Computed values

LiMgSrSi2 [P42/mmc] by LDA => formation energy -0.4 eV/atom
Bi2PbBa2 [Ibam] by HSE06 (remark: doubtful: it includes the strain energy of another functional's geometry) => formation energy -0.8 eV/atom
Ba2Cs2STe2 [C2/m] by PBEsol => formation energy -1.4 eV/atom
SnBr2 [P-3m1] by revTPSS (remark: doubtful: it includes the strain energy of another functional's geometry) => formation energy -0.9 eV/atom [measured: SnBr2 (Pnma): formation enthalpy -63.6 kcal/mol, or -0.919 eV/atom (single crystal, 298 K)]